Calculated properties

| formula | system | method | remark | result |
|---|---|---|---|---|
| an SnS-type monolayer of GeS | at -2% strain along the armchair axis with the other axis held, relaxed from a polar start | DFT (LDA) | not checked against measurements | VB edge position relative to E_vac on the upper side -4.537 eV; CBM energy referenced to the top-surface vacuum level -3.443 eV |
| AbA BcB CbC BaB polytype of 4-layer WSe₂ | sites labeled bottom to top, uppercase for anions and lowercase for cations | r2SCAN+rVV10 | not checked against measurements | absolute Γ-point VBM position (referenced to the vacuum above) -5.133 eV; contribution of layer 1 from the bottom to the valence band maximum 7 %; contribution of layer 2 from the bottom to the valence band maximum 35 %; contribution of layer 3 from the bottom to the valence band maximum 44 %; contribution of layer 4 from the bottom to the valence band maximum 14 %; EC − E_vac,top at 0.53 of the Γ→K path -3.858 eV |
| 4-layer stack of InSe in AbbA BccB CbbC BccB stacking | sites labeled bottom to top, uppercase for anions and lowercase for cations | DFT (LDA) | not checked against measurements | VB edge position relative to E_vac on the upper side -5.581 eV; CBM energy referenced to the top-surface vacuum level -4.875 eV |
| AbA/CaC/AcA polytype of 3-layer MoS₂ | sites labeled bottom to top, uppercase for anions and lowercase for cations | r2SCAN+rVV10 | not checked against measurements | absolute Γ-point VBM position (referenced to the vacuum above) -5.582 eV; contribution of layer 1 from the bottom to the valence band maximum 27 %; contribution of layer 2 from the bottom to the valence band maximum 56 %; contribution of layer 3 from the bottom to the valence band maximum 17 %; CBM energy at the K point referenced to the top-surface vacuum level -4.386 eV; contribution of layer 1 from the bottom to the conduction band minimum 0.00 % |
| antiparallel bilayer of H-MoTe2 in AbA BaB stacking | sites labeled bottom to top, uppercase for anions and lowercase for cations | optB86b-vdW | not checked against measurements | VB edge position relative to E_vac on the upper side -4.995 eV; CBM energy referenced to the top-surface vacuum level -4.023 eV |
| a 3-layer stack of BN in Ab Bc Ca stacking | sites lettered from the bottom, anions in capitals | DFT (LDA) | not checked against measurements | VB edge position relative to E_vac on the upper side -5.838 eV; CBM energy referenced to the top-surface vacuum level -1.764 eV |
| stack of MoS2, MoS2 and WS2 (bottom to top) in AbA BcB AbA stacking | sites labeled bottom to top, uppercase for anions and lowercase for cations, strained to the same lattice parameter | rev-vdW-DF2 | not checked against measurements | VB edge position relative to E_vac on the upper side -5.488 eV; CBM energy referenced to the top-surface vacuum level -4.399 eV |
| ML PtSe₂/ML Ga₂S₃ vdW heterostructure (Ga₂S₃ in the polar α-In₂Se₃ phase) | 1×1 on 1×1 supercell, polar layer strained to match, polarization pointing away from PtSe₂, which sits on the sixfold-coordinated side | rev-vdW-DF2 with spin-orbit coupling | not checked against measurements | E_VBM − E_vac (top-side vacuum, k at 0.31 of Γ→K) -5.630 eV; contribution of layer 1 from the bottom to the valence band maximum 16 %; contribution of layer 2 from the bottom to the valence band maximum 84 %; vacuum-aligned CBM at the Gamma point (top-side vacuum reference) -5.445 eV; contribution of layer 1 from the bottom to the conduction band minimum 89 %; contribution of layer 2 from the bottom to the conduction band minimum 11 % |